compound & space group & system & method & remark & surface energy γ [J/m²] \\
\hline
Mn$_2$Sb & P4/nmm & (100) face, 9.7 Å slab & MACE-MPA-0 (machine-learned potential) & not the ground state & 1.04 \\
TaTiSi$_4$ & F222 & (110) face, 6.2 Å slab & DFT (PBEsol) & - & 2.74 \\
Heusler Ru$_2$AlTi & Fm-3m & (110) face, 8.5 Å slab & DFT (PBEsol) & - & 2.58 \\
chalcopyrite AlCuTe$_2$ & - & (110) face, 4.3 Å slab & PBEsol+D3 & doubtful: it includes the strain energy of another functional's geometry & 0.52 \\
AlScN$_2$ & P4/mmm & (110) face, 12.9 Å slab & LDA (VWN) & doubtful: it includes the strain energy of another functional's geometry & 1.31 \\
Al$_5$ScN$_6$ & C2/m & (010) face, 13.2 Å slab & DFT (PBEsol) & - & 3.57 \\
FeB & Pnma & (001) surface, 5.9 Å film & DFT (PBEsol) & - & 3.28 \\
FeSi-type RuSi & - & (001) face, 7.1 Å slab & PET-OMat-S (machine-learned potential) & - & 2.10 \\
Sn$_2$Nb & Fddd & (010) face, 5.0 Å slab & DFT-LDA & doubtful: it includes the strain energy of another functional's geometry & 1.29 \\
Ni$_2$MnScP$_2$ & Pmc2$_1$ & (010) face, 13.7 Å slab & r2SCAN meta-GGA & doubtful: it includes the strain energy of another functional's geometry & 1.87 \\
Si$_3$C & P3m1 & (11-20) face, 6.7 Å slab & r2SCAN meta-GGA & - & 0.76 \\
Te & P3$_1$21 & (0001) face, 6.0 Å slab & PET-OMat-S (machine-learned potential) & - & 0.18 \\
IrTiSi$_2$ & P2$_1$/m & (010) face, 8.0 Å slab & r2SCAN meta-GGA & doubtful: it includes the strain energy of another functional's geometry & 1.37 \\
In$_3$NPSb & P3m1 & (11-20) face, 8.1 Å slab & DFT (PBEsol) & - & 0.31 \\
LaNbO4 & I41/a & (001) surface, 11.5 Å film & DFT (PBEsol) & - & 0.73 \\
L12 In$_3$Sc & Pm-3m & (111) face, 5.1 Å slab & r2SCAN meta-GGA & doubtful: it includes the strain energy of another functional's geometry & 0.74 \\